Simulation summary

| Crystal | Symmetry | Case | Method | Q_Bader(Cd), lowest-energy state [e] | Cd magnetic moment in the lowest-energy configuration [Bohr magnetons] | Relaxation volume in the lowest-energy state [Å3] | Nearest cadmium-rhodium separation in the lowest-energy state [Å] | Nearest cadmium-aluminum separation in the lowest-energy state [Å] |
|---|---|---|---|---|---|---|---|---|
| cubic RhAl | Pm-3m | Cd diffusion by exchange with a vacancy, occupying the Al lattice site, associated with a missing Al atom | r²SCAN | 0.33 | 0 | 0.6 | 2.64 | 2.97 |